Computed values

## alpha-AlF3 (01-12), 6-fold coordinated site, reaction Al* + THF(g) → Al(THF)* at a top Al atom (originally bonded to 6 F), 1.92 nm² cell
ωB97M-V//r²SCAN+rVV10 results
remark: not checked against measurements; a state may be metastable
reaction energy of the ligand's uptake: -1.85 eV

## fluorinated monoclinic HfO2(-111), with 18.3 F per nm², reaction Hf(Me2amd)2* + F* + H(Me2amd)(g) → Hf(Me2amd)3* + HF(g) (Me2amd = N,N'-dimethylacetamidinate) at a top Hf atom (originally bonded to 6 F; already out on the surface, 6.3 Å from its lattice site), in a rebuilt form of the surface, 1.31 nm² cell
ωB97M-V//r²SCAN+rVV10 results
remark: not checked against measurements; includes a rearrangement of the surface; the surface has many rebuilt forms, and lower ones may exist; the surface is metastable, as it has a lower form
reaction energy of the ligand's uptake: 0.33 eV